Calculations on Ga₆PSb₅ (C2) with DFT-HSE06 yield a theoretical band gap of 0.84 eV.
With HISS, we obtain for Sn₄S₅ (I4/m) a density of states within about 0.4 eV of the Fermi level of 0.315 states/eV per atom.
Calculations on the (10-10) surface of Mg2LaAu4Zn (R-3m) (6.5 Å film) with r2SCAN+D3(BJ) yield a work function of 3.48 eV.
Calculations on β′-AgCd(1 1 0) surface (9.4-Å-thick slab) with DFT (LDA) (remark: doubtful) yield a density of states within about 0.2 eV of the Fermi level of 0.308 states/eV per atom.
With DFT-PBEsol, we obtain for W4RuIr3 (Fmm2) a density of states within about 0.4 eV of the Fermi level of 0.746 states/eV per atom and an energy of mixing from WIr and WRu in the Pmma structure of -6.296 meV/atom.
With r2SCAN+rVV10, we obtain for TiIr₂Co₃Al₂ (P4̄m2) a density of states within about 0.4 eV of the Fermi level of 0.429 states/eV per atom, a spin polarisation near the Fermi level of -11.69 % and a largest spin moment on one atom of 2.046 μB.
With r2SCAN+D3(BJ), we obtain for a neutral gallium antisite on the phosphorus site (GaP) (next to 2 Ga and 2 In) in In₅GaP₂Sb₄ (Pmm2) (relative to the pure elements, supercell of 24 atoms) a defect formation energy of 1.28 eV.
With DFT-r2SCAN, we obtain for the (11-20) surface of NiPtBi2 (P-3m1) (4.3 Å film) a density of states within about 0.2 eV of the Fermi level of 0.464 states/eV per atom.
With DFT-PBEsol, we obtain for Zr2PdAu3 (P4mm) a density of states within about 0.4 eV of the Fermi level of 0.419 states/eV per atom.
Calculations on Ca₃Au₄Ge₂(0 0 1) surface (C2/m) (15.9-Å-thick slab) with DFT-r2SCAN yield a surface energy of 0.67 J/m2.
With r2SCAN+D3(BJ)-ATM, we obtain for fluorine-site oxygen (OF) in RbAgPtF₆ (P312) (16.7% O doping) a net spin moment of the cell of 1 μB and a largest spin moment on one atom of 0.444 μB.
With DFT-r2SCAN, we obtain for a slab cut parallel to the (100) plane of LaZn₂GaAl (film thickness ca. 10 Å, Miller indices {100} referred to the underlying tetragonal lattice) a density of states within about 0.2 eV of the Fermi level of 0.518 states/eV per atom.
Calculations on CaInGaF6 (P312) with DFT-PBEsol yield an elastic constant C13 of 21.20 GPa, an elastic constant C33 of 27.89 GPa, an elastic constant C44 of 9.20 GPa and a Poisson's ratio (Hill average) of 0.363.
With vdW-DF2, we obtain for a neutral missing scandium atom (VSc) (15-fold site) in Sc₃PdO (Cmcm) (30-atom host supercell) a density of states within about 0.4 eV of the Fermi level of 0.844 states/eV per atom.
With DFT-r2SCAN, we obtain for Ti substituting for Zr in Zr2MoB6 (P6/mmm) (1 in 12) (remark: doubtful: it includes the strain energy of another functional's geometry) a substitution energy of 0.04 eV.
With DFT-HSE06, we obtain for NbRu₂RhAl₂(1 1 0) surface (P4mm) (6.5-Å-thick slab) a theoretical band gap of 0.00 eV.
Calculations on potassium-site cesium (CsK) in KAcCl₄ (P4/mmm) (substituted fraction x = 1/4) with DFT-PBEsol yield a substitution energy of 0.08 eV.
Calculations on Ag₂Ga₂GeO₆ (C2/m) with DFT-r2SCAN yield a density of 6.228 g/cm³, a mean distance to the nearest neighbour of 1.955 Å, a lattice constant a of 5.088 Å, a lattice constant b of 8.830 Å, a lattice constant c of 6.351 Å and a β of the conventional cell of 101.7 °.
Calculations on NdTe₂ (P4/nmm) with PBEsol+SOC yield a net moment of 1.05 μB/atom.
Calculations on a neutral O vacancy (site 2 of 8) in SrUSe2O8 (P-1) (24-atom cell, from the pure elements) with DFT-PBEsol yield a defect formation energy of 4.13 eV.
Calculations on sulfur-site phosphorus (P_S) (site 2 of 3) in V₂Pt₂S₃Se₅ (Cm) (substituted fraction x = 1/6) with PBEsol+DMFT yield a largest lasting moment of a d shell in the paramagnet of 1.151 μB and a largest instantaneous moment of a d shell of 2.018 μB.
With DFT (LDA), we obtain for gallium-site germanium (GeGa) (next to 3 As and 1 P) in Ga₈PAs₇ (I4̄2m) (substituted fraction x = 1/16) (remark: doubtful: it includes the strain energy of another functional's geometry) a substitution energy of 1.25 eV.
With DFT-HSE06, we obtain for Cs4KRb3Hg4Te4 (P222) a density of 5.101 g/cm³, a mean distance to the nearest neighbour of 3.766 Å, a lattice constant a of 8.822 Å, a lattice constant b of 8.884 Å, a lattice constant c of 8.888 Å and a mean distance from Rb to its 8 nearest neighbours of 3.796 Å.
Calculations on zirconium-site bismuth (BiZr) in ZrS₃ (P2₁/m) (substituted fraction x = 1/8) with r2SCAN+D3(BJ) (remark: doubtful: it includes the strain energy of another functional's geometry) yield a substitution energy of 5.85 eV.
Calculations on RhCo₅Ni(112̄0) surface (R3m) (3.8-Å-thick slab) with DFT-r2SCAN yield a net moment of 1.67 μB/atom.
With HSE06+D3(BJ), we obtain for a neutral missing titanium atom (VTi) in TiN₃Cl₃ (P1̄) (28-atom host supercell) a theoretical widest gap near the Fermi level of 1.676 eV, a theoretical gap between filled and empty levels of 1.052 eV, a net spin moment of the cell of 2 μB and a largest spin moment on one atom of 0.445 μB.
With DFT-HSE06, we obtain for Au substituting for Mg (14-fold site) in Mg3Ag4Al (I4/mmm) (6.67% Au) a density of states within about 0.4 eV of the Fermi level of 0.217 states/eV per atom.
With DFT-r2SCAN, we obtain for oxygen-site selenium (SeO) in cubic ReO₃ (Pm3̄m) (substituted fraction x = 1/24) a density of states within about 0.4 eV of the Fermi level of 0.269 states/eV per atom.
With DFT (LDA), we obtain for UWB₄ (Cmmm) (remark: doubtful) an energy of formation of -0.49 eV/atom.
Calculations on W₂GeSi₃(0 1 0) surface (P2₁/m) (9.1-Å-thick slab) with r2SCAN+SOC yield a theoretical band gap of 0.00 eV.
With PET-OMat-S (machine-learned potential), we obtain for MgPt₂Ga (P6₃/mmc) a bulk modulus of 126 GPa.
Calculations on a neutral missing chlorine atom (VCl) in a sheet of AsSeCl (36-atom host supercell) with HSEsol (remark: doubtful) yield an electron affinity of 4.97 eV.